* gaseous NiI2: PBE0-D3(BJ) dipole moment μ 0.01 D, orbital energy of the HOMO -7.96 eV, calculated E_LUMO − E_HOMO 3.51 eV, ZPE 3.7 kJ/mol, standard molar entropy at 298 K 319 J/(mol K), strongest infrared absorption peak, harmonic wavenumber 355 cm-1
* am-Al2O3 with a surface F concentration of 7.2 at./nm², surface F atom (bonded to Al, and to Al of the adsorbate; 0.4 Å above the adsorbate-free surface's top heavy atom) beside intact adsorbed AlCl3, at a coverage of 0.90/nm²: PBEsol ΔSCF on r2SCAN+rVV10 geometries (remark: its lab check passed, but had no case like this; one small patch, and a learned potential made the glass; the surface is metastable, as it has a lower form; a bond of the surface opens) F 1s binding energy (referenced to the vacuum level of the adsorbate-free surface, calibrated to one measured line) 693.67 eV
* amorphous InGaZnO_x (In/Ga/Zn molar ratio 1/3/6), O atom (neighbours Ga at 1.85 Å (which has 4 O), Zn at 2.01 Å (4 O), Zn at 2.04 Å (3 O), Zn at 2.29 Å (4 O); 3.11 Å from the defect) at an O vacancy (charge 0; the missing O was bonded to 1 In and 2 Zn; nearest metals Zn at 1.6 Å, Zn at 1.7 Å, In at 1.9 Å, Zn at 3.0 Å and Zn at 3.0 Å): HSE06 on r2SCAN geometries (remark: such values missed their lab check; a learned potential made the glass) ¹⁷O quadrupolar coupling constant C_Q 3.21 MHz, EFG asymmetry parameter η 0.76
* OH-terminated Cu2O(100) (5.6 bridging groups per nm², a model for native Cu oxide) relative to methyl-terminated amorphous SiO2 (2.8 Si-CH3 and 1.4 OH per nm², a model for SiOCH), initial uptake of bis(ethylcyclopentadienyl)ruthenium after the inhibitor aniline (100 Pa; a layer with a one-molecule gap in each cell wherever it stays), precursor gas at 10 Pa: transition-state theory on r2SCAN+rVV10 (no better than guessing on published processes) (remark: this method missed its lab check on sticking probabilities; first steps on ideal surfaces, not a film's selectivity; one patch of a glass that a learned potential made; the slab may have a lower form; this approach missed its lab check on selectivity; uptake on SiOCH is rough; uptake on oxidised Cu is rough) orders of magnitude in uptake-rate ratio, oxidized Cu over SiOCH, at 250 °C 4.0, orders of magnitude in uptake-rate ratio, oxidized Cu over SiOCH, at 350 °C 3.2
* gaseous CH2BrI, name: bromoiodomethane: ωB97M-V//ωB97X-D3(BJ) vertical ionization energy 9.57 eV
* a-SiO2 with an OH site density of 4.1 sites/nm², reaction HCOOH → O2CH* + H* (by O-H scission, opening one of the surface's Si-O bonds), 1.45 nm² supercell, gas pressure 10 Pa: transition-state theory on rev-vdW-DF2//r2SCAN+rVV10 (remark: this method missed its lab check on sticking probabilities; a lower path may exist; one patch of a glass that a learned potential made; the product can fall back, so it assumes a further step that takes 1 s; the slab has a lower form; with estimated vibrations) log10 of the site-normalised net rate (s⁻¹) at 150 °C, parallel reactions not considered -5.4, log10 of the site-normalised net rate (s⁻¹) at 250 °C, parallel reactions not considered -5.3, log10 of the site-normalised net rate (s⁻¹) at 350 °C, parallel reactions not considered -6.7, log10 of the site-normalised net rate (s⁻¹) at 450 °C, parallel reactions not considered -7.8
* charge-compensated Mg-doped tetragonal Hf0.5Zr0.5O2 (P42/nmc) with Mg on 3.12% of cation sites and vacancies on 1.56% of O sites, lattice-matched to the polar phase's (001) plane under -2% biaxial strain, own minimum-energy orientation, cation disorder from a single Zr16Hf15MgO63 SQS: DFT-LDA (remark: the same calculation in r2SCAN+rVV10 missed its lab check) energy difference from the polar Pca2_1 film, E − E_film(Pca2_1) 12.7 meV per formula unit
* O vacancy near the amorphous HfO2/amorphous InGa3Zn2O8 interface, 5.5 Å deep in the a-HfO2 layer measured from interface 2, bonded to 4 Hf: HISS (remark: one site in one model; a nearby site is lower; a lower state of another sort isn't counted; a lower structure may be missing; the same calculation in HSE06 missed its lab check) (+2/+1) charge transition level above the VBM of amorphous InGa3Zn2O8 3.58 eV
* freestanding (110)-oriented film of TiO2 in the α-PbO2 structure (Pbcn, 3 cation layers thick), indices in the a, b, c = 4.5, 5.5, 4.9 Å setting, adsorbate-free: one-shot HSE06 on r2SCAN+rVV10 orbitals and geometries (remark: not checked against measurements; these methods wrongly put other TiO2 phases below rutile) excess energy over the rutile-type (P42/mnm) bulk crystal 337.6 meV per cation, relative energy of the corresponding bulk phase (bulk rutile, P42/mnm, taken as zero) -8.7 meV per cation
* beta-N4Si3, interstitial carbon atom, charge 0, spin 1, about Cs symmetry, nucleus: Si with 3 N at 1.72 to 1.73 Å and 1 C at 1.86 Å, 2.55 Å from the atom with the most spin, mean of 2 alike: r2SCAN on HSE06 geometries Voronoi spin population of the atom 0.060 electrons
* Al3Ru2 (I4/mmm), hop of a host Ru atom into an adjacent Ru vacancy, jump distance 3.08 Å, fractional displacement (0, -1, 0): RPBE + a wind-force scattering model (remark: the same calculation in r2SCAN missed its lab check; its sign is often wrong in transition metals) electromigration wind-force coefficient K, Z*_wind × ρ, with j parallel to the jump vector (negative = force in the direction of electron flow) -549 μΩ·cm
* Ca/1H-TaS2 monolayer with one upper-face S monovacancy (one Ca atom, no substrate), at the site where it settles coming from above: rev-vdW-DF2 electrons lost by Ca according to Bader charge analysis 1.46 e, Hirshfeld spin moment of Ca 0.00 μB, net magnetic moment (spin) 0 μB, shortest Ca-S distance 2.59 Å, shortest Ca-Ta distance 3.55 Å
* amorphous In-Ga-Zn oxide (In:Ga:Zn = 1:4:1), O atom (neighbours Ga at 1.83 Å (which has 4 O), Ga at 1.92 Å (4 O), Ga at 2.15 Å (5 O)), defect-free, quenched sample 2: r2SCAN ΔSCF (remark: not checked against measurements; a learned potential made the glass) O 1s BE shift vs. mean O BE of the defect-free film 0.12 eV
* Si3Ge (P-4m2) doped with aluminum to 3.8×10²⁰ cm⁻³ (3.12% of the germanium sites), ordered alloy supercell, periodic charge-neutral doping, pristine r2SCAN lattice constants, SOC not included: HSE06 on r2SCAN geometries (remark: not checked against measurements) ΔEV on doping (host-core aligned) 0.090 eV, retained spectral weight at the valence band maximum (VBM) 95 %, Al contribution to the valence band maximum 1.9 %, energy shift of the bottom of the conduction band on doping, with the cores of the host atoms lined up 0.036 eV, spectral weight retained by the conduction band edge 98 %, aluminum character of the conduction band edge 0.5 %
* gaseous YMe2⁻, singlet, anion of: dimethylyttrium: ωB97X-D3(BJ) vibrational zero-point energy 1.769 eV
* 3C-SiC (F-43m) with Al on 6.25% of the C sites (3.0×10²¹ cm⁻³), periodic array of neutral dopants, at the undoped r2SCAN lattice, no spin-orbit coupling: r2SCAN meta-GGA (remark: not checked against measurements; its carriers are neither clearly free nor bound) energy shift of the bottom of the conduction band on doping, with the cores of the host atoms lined up 0.037 eV, spectral weight retained by the conduction band edge 93 %, aluminum character of the conduction band edge 4.6 %, conduction band edge spin splitting (minority minus majority) 0.041 eV